DFT results

Calculations on Bi2Ge2O7 in Fd-3m, cubic (-1.2% uniaxial strain along [001]) with HSE yield a ρ_calc of 8.650 g/cc, a mean nearest-neighbour (NN) spacing of 1.999 Å, a minimum first-shell distance around O of 1.924 Å, a longest O bond length in the first coordination shell of 2.192 Å and an average transverse strain of 0.366 %. Calculations on Zr3S3Se2Te in Cm, monoclinic with r2SCAN+D3(BJ) yield a V/N of 25.4 A^3/atom. With MS0, we obtain for intermetallic Zr3Ni2Cu in P4/mmm, tetragonal a calculated band gap of 0.00 eV. Calculations on EuCo4Sb3 (europium cobalt antimonide) in P4/mmm, tetragonal with MACE-MPA-0 (machine-learned potential) (remark: without LO-TO splitting) yield a highest-frequency Γ mode without LO–TO splitting of 233 cm-1. With DFT-LDA, we obtain for PbCd2SSe2 in Cm a ΔE_f of -0.44 eV/atom. Calculations on Al5N2PAs2 in R3m, rhombohedral with r²SCAN yield a ΔE_f of -0.65 eV/atom. Calculations on intermetallic PdAu6Sn in I4/mmm, tetragonal with PET-OMat-S (machine-learned potential) yield a ΔE_f of -0.12 eV/atom. Calculations on NbS2H in R3m, rhombohedral with PBEsol+DMFT yield a calculated band gap of 1.72 eV. Calculations on WMo2CrC4 (tungsten molybdenum chromium carbide) in Imm2, orthorhombic (Imm2 order with 67% unlike pairs) with MACE-MPA-0 (machine-learned potential) yield a V/N of 9.9 A^3/atom. Calculations on Lu2Co3NiSi4 (lutetium cobalt nickel silicide) in Ibam, orthorhombic (Ibam order with 25% unlike pairs) with r²SCAN yield a density of states N(E) averaged over approximately E_F ± 0.4 eV of 0.546 states/eV per atom and an energy relative to the C222 ordering of -5.151 meV per atom. Calculations on BaSrAl4S8 (barium strontium aluminum sulfide) in C222, orthorhombic (-2% biaxial strain in the (100) plane) with r²SCAN yield a strain energy of 5.013 meV per atom and a mean in-plane stress (negative in compression) of -1.626 GPa. With r²SCAN, we obtain for Pb3CdTe4 (lead cadmium telluride) in P-43m, cubic a ρ_calc of 5.762 g/cc, a mean nearest-neighbour (NN) spacing of 2.976 Å, a cell length a of 7.105 Å and an avg. NN distance at the Cd site (4 neighbors) of 2.871 Å. Calculations on intermetallic Pd7AuIn4 in P-6m2, hexagonal with SCAN yield a V/N of 16.7 A^3/atom. Calculations on intermetallic Mo3Pt5 in Pmm2, orthorhombic (+3.6% uniaxial strain along [100]) with MEAM (force field) yield a strain energy of 7.158 meV per atom and a σ (uniaxial, tension positive) of 4.187 GPa. Calculations on Cs2MnF2I4 in I4/mmm, tetragonal with PBEsol+DMFT yield a largest local d moment surviving at long times in the paramagnet of 3.416 μB and a largest instantaneous d-shell magnetic moment of 3.588 μB. Calculations on Cu2AuGaSe4 (copper gold gallium selenide) in I-42m, tetragonal (+1% biaxial strain in the (100) plane) with DFT-LDA (remark: doubtful: the average over energy may be far from the value at the Fermi level itself, and can even change the other way) yield a density of states N(E) averaged over approximately E_F ± 0.2 eV of 0.618 states/eV per atom. With PET-OMat-S (machine-learned potential), we obtain for CrV2WN4 (chromium vanadium tungsten nitride) in P-6m2, hexagonal (+3% uniaxial strain along [0001]) a strain energy of 18.61 meV per atom and a σ (uniaxial, tension positive) of 21.75 GPa. With PBEsol+SOC, we obtain for Sr2CoZnO2Se2 in P3m1, trigonal a net spin moment of 0.37 μ_B/atom. With GGA-PBEsol, we obtain for HfZr2SiC4 in P3m1, trigonal (at 5 GPa) a V/N of 14.1 A^3/atom. Calculations on Zr3NbSb2As2 in P-6m2, hexagonal with rMS-RPBEl yield a density of states N(E) averaged over approximately E_F ± 0.4 eV of 0.421 states/eV per atom. Calculations on intermetallic Mg4Pt3Cd in P4/mmm, tetragonal with PET-OMat-S (machine-learned potential) yield a ΔE_f of -0.67 eV/atom. Calculations on HfAuSiAs in P4/nmm with r²SCAN yield a density of states N(E) averaged over approximately E_F ± 0.2 eV of 0.177 states/eV per atom. With r2SCANh, we obtain for Cu2SnSeS2 in Cc a V/N of 21.0 A^3/atom. Calculations on FeB-type TiSi in Pnma, orthorhombic (+2.25% shear strain between [001] and [010]) with HSE yield a density of states N(E) averaged over approximately E_F ± 0.2 eV of 0.197 states/eV per atom, a strain energy of 2.412 meV per atom and a shear stress τ of 2.346 GPa.